Within r²SCAN ΔSCF, a Zn atom (neighbours O at 1.92, 1.99, 2.02 and 2.09 Å; nearest metal Ga at 2.84 Å) in a-InGaZnO4 (low density, 5.53 g/cc) (defect-free quenched configuration #3) (remark: not checked against measurements; a learned potential made the glass) is found to have a XPS chemical shift ΔEb of the Zn 2p level relative to its mean in the defect-free film of 0.04 eV.